When substitutional N next to substitutional Sn in c-Si (M_tot = 0 μ_B at q = +1, M_tot = 1 μ_B at q = 0) is calculated with DD-r2SCAN (remark: such values missed their lab check), the E(q = +1, R_eq of q = 0) − E(q = +1, R_eq of q = +1) is 0.35 eV, the mean number of phonons emitted (Huang–Rhys factor) on relaxing in charge state +1 from the charge 0 geometry is 13, the effective phonon energy ħΩ in charge state +1, along the +1/0 configuration coordinate is 26 meV, the E(q = 0, R_eq of q = +1) − E(q = 0, R_eq of q = 0) is 0.12 eV, the mean number of phonons emitted (Huang–Rhys factor) on relaxing in charge state 0 from the charge +1 geometry is 6.6 and the effective phonon energy ħΩ in charge state 0, along the +1/0 configuration coordinate is 18 meV.

We ran ωB97M-V//ωB97X-D3(BJ) on the gas-phase dissociative ionization e⁻ + PMe2(tBu) → PMe(tBu) + CH3⁺ + 2 e⁻ (remark: not checked against measurements) and found that its thermochemical threshold at 0 K is 12.90 eV.

When Pd on Zr's site in monoclinic ZrO2 (space group P21/c) (net spin 1 μB at charge +1 and 0 μB at charge 0) is calculated with r²SCAN (remark: the same atoms are lower as another defect; from an extrapolated curve; such values missed their lab check), the E(q = +1, R_eq of q = 0) − E(q = +1, R_eq of q = +1) is 0.71 eV and the mean number of phonons emitted (Huang–Rhys factor) on relaxing in charge state +1 from the charge 0 geometry is 18.

When Ge at the coincidence interface of Cu(111) with O-terminated α-quartz SiO2(0001) (one solute atom per 0.66 nm², matched at 4:1 surface cells, rotated by 0°, SiO2 strained by 2.8% and 2.8%) is calculated with r²SCAN (remark: not checked against measurements; an idealized interface, with no sites tried inside the SiO2; the conductor would break within itself first; the bare oxygen-rich face may have a lower form), the surface segregation energy, substitutional solute in bulk Cu to the Cu fracture surface, negative if bound is -0.99 eV.

We ran GGA-PBEsol on the band of the Si-O stretch of O bonded to two Hf and Si (one mode per cell) at the reacting site after the step O-H* + SiMe3(NMe2) → O-SiMe3* + HNMe2 on hydroxylated monoclinic HfO2(-111), with 2.3 terminal OH and 2.3 bridging OH per nm² (1.3 nm² cell) (remark: such values missed their lab check in r2SCAN+rVV10; the product may have lower forms) and found that its harmonic frequency is 870 1/cm.

When ZnSe (F-43m) with N on 3.12% of the Se sites (6.9×10²⁰ cm⁻³) (periodic array of neutral dopants, at the undoped r2SCAN lattice, no spin-orbit coupling) is calculated with r²SCAN (remark: not checked against measurements), the free holes per dopant is 1.

When interstitially incorporated O close to where the SiO2 film meets the 4H-SiC(11-20) substrate (on the amorphous SiO2 side of interface 1 at 0.0 Å, 3 Si neighbours in the +2 state and 2 Si in the -2 state, Fermi level at the valence-band maximum of 4H-SiC, isolated O2 molecules as reservoir) is calculated with HSE (remark: one site in one model; the defect moves or rebonds away from this site; not checked against measurements), the ΔE_f, charge state -1 is 2.66 eV and the ΔE_f, charge state -2 is 4.59 eV.

When the N2H4* → NH2NH* + H* step on an Ru(0001) slab with 1.9 chd per nm² already adsorbed (1.59 nm² cell, chd: 1,3-cyclohexadiene) is calculated with harmonic transition-state theory on rev-vdW-DF2 (remark: this method missed its lab check on clean surfaces' barriers), the log10 of the forward rate constant in s⁻¹ at 200 °C is 7.9, the log10 of the forward rate constant in s⁻¹ at 300 °C is 8.9, the log10 of the forward rate constant in s⁻¹ at 400 °C is 9.6 and the log10 k_b (s⁻¹ per site, unit coverages) at 300 °C is 0.7.